Computed values

Within r2SCAN meta-GGA, tetragonal BaSr₂F₆ (space group I4/mmm) is found to have a mean Bader basin volume (Ba) of 23.5 Å³, a mean Bader basin volume (Sr) of 16.7 Å³ and a mean Bader basin volume (F) of 16.0 Å³.

Within r²SCAN+rVV10, monoclinic Ba₆N₃Te (space group P2₁/m) is found to have a mean Bader basin volume (Ba) of 35.2 Å³, a mean Bader basin volume (N) of 21.6 Å³ and a mean Bader basin volume (Te) of 53.3 Å³.